one hydrogen atom introduced into the amorphous W<sub>36</sub>Si<sub>14</sub>N<sub>50</sub> structure, in the deepest energy well of each simulation box, averaged over boxes
functional: r2SCAN
remark: a learned potential made the glass
minimum H–host separation: 1.31 angstrom
coordination number of H: 1.3

one hydrogen atom introduced into the amorphous W<sub>4</sub>N structure, average of cells, highest saddle of the minimax percolating path
functional: r2SCAN
remark: a learned potential made the glass
minimum H–host separation: 1.77 angstrom
coordination number of H: 3